DFT-PBE run on ZrTa2C3 (space group Pmmn), neutral Zr vacancy, 24-atom cell, from the pure elements finished: formation energy = 6.1 eV
DFT-PBE run on PtCoO2 (space group R-3m), neutral O vacancy, 28-atom cell, from the pure elements (remark: doubtful: it includes the strain energy of another functional's geometry) finished: formation energy = 2.9 eV
DFT (LDA) run on Mo₄S₅Se₃ (space group Pm), neutral antisite Se on the S sublattice (Se_S) (site 4 of 5), 24-atom cell, chemical potentials of the pure elements (remark: doubtful: it includes the strain energy of another functional's geometry) finished: formation energy = 0.7 eV
DFT-r2SCAN run on AlBSb₂ (space group R3m), neutral antisite Al on the B sublattice (Al_B), 28-atom cell, chemical potentials of the pure elements finished: formation energy = -1.8 eV
PBEsol+D3(BJ) run on cassiterite (SnO₂), neutral native O interstitial (Oᵢ), oxygen-rich, 24 atoms/cell (remark: doubtful: it includes the strain energy of another functional's geometry) finished: formation energy = 1.9 eV
LAK run on Pb2SnSe3 (space group P-3m1), neutral Sn vacancy, 24-atom cell, from the pure elements (remark: doubtful: it includes the strain energy of another functional's geometry) finished: formation energy = 1.1 eV
SevenNet-l3i5 (machine-learned potential) run on SnSiO₄ (space group P4̄2₁m), neutral antisite Sn on the Si sublattice (Sn_Si), 24-atom cell, chemical potentials of the pure elements finished: formation energy = 3.4 eV
DFT-PBE run on Ga₄AlSb₅ (space group Cm), neutral H at an interstitial site (Hᵢ), 30-atom cell, chemical potentials of the pure elements (remark: doubtful) finished: formation energy = 1.3 eV
PBE+D2 run on B₂AlAsSb₂ (space group P3m1), neutral native As interstitial (Asᵢ), 24-atom cell, chemical potentials of the pure elements (remark: doubtful: it includes the strain energy of another functional's geometry) finished: formation energy = 3.6 eV
SevenNet-l3i5+D3(BJ) (machine-learned potential) run on Se (space group P3121), neutral H interstitial, under -1% of biaxial strain in the (0001) plane, 27-atom cell, from the pure elements finished: formation energy = 0.5 eV
DFT-PBEsol run on Ba2ZrSnO6 (space group P4/mmm), neutral O vacancy (next to 2 Sn), 30-atom cell, from the pure elements finished: formation energy = 4.4 eV
DFT-r2SCAN run on GaAl₂AsSb₂ (space group Cm), neutral antisite Ga on the As sublattice (Ga_As), 30-atom cell, chemical potentials of the pure elements (remark: doubtful) finished: formation energy = 2.3 eV
r²SCAN+rVV10 run on PbMgSeTe (space group R3m), neutral missing Te atom (v_Te), 28-atom cell, chemical potentials of the pure elements (remark: doubtful: it includes the strain energy of another functional's geometry) finished: formation energy = 2.0 eV
DFT-r2SCAN run on MoSi₃C₄ (space group P3m1), neutral missing Si atom (v_Si) (site 3 of 3), 32-atom cell, chemical potentials of the pure elements finished: formation energy = 5.5 eV
PET-OMat-S (machine-learned potential) run on LaAu₂Si₂ (space group I4/mmm), neutral antisite La on the Au sublattice (La_Au), 25-atom cell, chemical potentials of the pure elements (remark: doubtful: the cell, or its vacuum, may be too small for this result) finished: formation energy = 1.7 eV
DFT-PBE run on WMoSe₂Te₂ (space group P6̄m2), neutral antisite Mo on the W sublattice (Mo_W), 24-atom cell, chemical potentials of the pure elements (remark: doubtful: it includes the strain energy of another functional's geometry) finished: formation energy = -0.4 eV